Computed values

Calculations on a C atom (bonded to 3 H and C; one of 3 alike) of intact adsorbed NEt3 on dried amorphous SiO2, with strained, exposed Si and 1.4 free OH per nm² (coverage 0.69 per nm²) with r²SCAN+rVV10 (remark: one small patch, and a learned potential made the glass; the surface is metastable, as it has a lower form) yield a bond length C-H of 1.09 Å, a bond length C-C of 1.52 Å and a height above the adsorbate-free surface's top heavy atom of -0.2 Å.
With r²SCAN+rVV10, we obtain for a C atom (bonded to 3 H and C; 1.9 Å above the adsorbate-free surface's top heavy atom) of intact adsorbed ZnEt2 on hydroxylated monoclinic HfO2(-111), with 2.3 terminal OH and 2.3 bridging OH per nm² (coverage 0.76 per nm²) a bond length C-H of 1.09 Å and a bond length C-C of 1.53 Å.
With r²SCAN+rVV10, we obtain for a C atom (bonded to H and 2 C; one of 3 alike) of intact adsorbed MgCp2 on (2×1)-reconstructed Si(100) surface with one Si–NH2 and one Si–H per dimer, all Si–NH2 on the same side of the row (0.85 nm⁻² coverage) (remark: partly dissociated, with a bond stretched by over 18%) a bond length C-H of 1.08 Å, a bond length C-C of 1.41 Å and a height above the adsorbate-free surface's top heavy atom of 1.8 Å.
With r²SCAN+rVV10, we obtain for a C atom (in C8H13Pt; bonded to 3 H and Pt; one of 2 alike) of the adsorbed product of the step Pt(MeCp)Me3 → Pt(MeCp)Me2* + Me* on bare (111)-oriented iridium surface (0.98 nm⁻² coverage) (remark: the product may have lower forms) a bond length C-H of 1.09 Å, a bond length C-Pt of 2.09 Å and a height above the adsorbate-free surface's top heavy atom of 3.4 Å.
With r²SCAN+rVV10, we obtain for a C atom (bonded to 3 H and Si; C-Si 1.86 Å; one of 2 alike) of intact adsorbed SiMe3(NMe2) on O(2×2)/Ru(0001) surface with hcp-site O at 1/4 ML coverage (0.99 nm⁻² coverage) a bond length C-H of 1.09 Å and a height above the adsorbate-free surface's top heavy atom of 2.9 Å.
Calculations on a C atom (bonded to H and 2 C; one of 2 alike) of intact adsorbed CoCp(CO)2 on TiN(100) (clean surface) (0.86 nm⁻² coverage) with r²SCAN+rVV10 (remark: partly dissociated, with a bond stretched by over 18%) yield a bond length C-H of 1.08 Å, a shortest bond length C-C of 1.37 Å, a longest bond length C-C of 1.44 Å and a height above the adsorbate-free surface's top heavy atom of 3.6 Å.
With r²SCAN+rVV10, we obtain for a C atom (in C7H9Ru; bonded to 3 H and C) of the adsorbed product of the step O-H* + Ru(EtCp)2 → O-Ru(EtCp)* + EtCpH on surface-hydroxylated (0001) α-Al2O3 (areal density of bridging OH = 15.3 nm⁻²) (0.73 nm⁻² coverage) (remark: the product may have lower forms) a bond length C-H of 1.09 Å, a bond length C-C of 1.52 Å and a height above the adsorbate-free surface's top heavy atom of 3.1 Å.
With r²SCAN+rVV10, we obtain for a C atom (bonded to H and 2 C, and to W of the surface; C-C 1.45 to 1.46 Å, C-surface W 2.19 Å; one of 2 alike) of intact adsorbed pyridine on bare (110)-oriented tungsten surface (0.88 nm⁻² coverage) a bond length C-H of 1.08 Å and a height above the adsorbate-free surface's top heavy atom of 2.3 Å.
Calculations on a C atom (bonded to H and 2 C, and to Ni of the surface; one of 2 alike) of intact adsorbed benzene on bare, unpassivated NiSi(010) (space group No. 62, Pnma setting, b shortest) (0.89 nm⁻² coverage) with r²SCAN+rVV10 (remark: the thin slab distorts; the surface is metastable, as it has a lower form) yield a bond length C-H of 1.08 Å, a shortest bond length C-C of 1.39 Å, a longest bond length C-C of 1.50 Å, a bond length C-Ni (to the surface) of 2.10 Å and a height above the adsorbate-free surface's top heavy atom of 2.1 Å.
With r²SCAN, we obtain for the H–C complex (H_i–C_i) in diamond (C) (defect charge +1, Cs point symmetry) a bond length C-H (at the defect) of 1.010 Å and a net spin moment of 0 μB.
With r²SCAN+rVV10, we obtain for a C atom (in C6H6N; bonded to H and 2 C; one of 4 alike) of the adsorbed product of the step aniline → NHPh* + H* (aniline dissociates at a bond to H) on bare (111)-oriented copper surface (1.14 nm⁻² coverage) (remark: the product may have lower forms) a bond length C-H of 1.09 Å, a shortest bond length C-C of 1.39 Å, a longest bond length C-C of 1.41 Å and a height above the adsorbate-free surface's top heavy atom of 2.8 Å.
With r²SCAN+rVV10, we obtain for a C atom (in C4H10Al; bonded to 3 H and C; one of 2 alike) of the adsorbed product of the step N-H* + AlEt3 → N-AlEt2* + C2H6 on β-Si3N4(0001) with 6.0 NH2 and 6.0 NH per nm² (coverage 0.67 per nm²) (remark: the product may have lower forms) a bond length C-H of 1.10 Å, a bond length C-C of 1.53 Å and a height above the adsorbate-free surface's top heavy atom of 2.0 Å.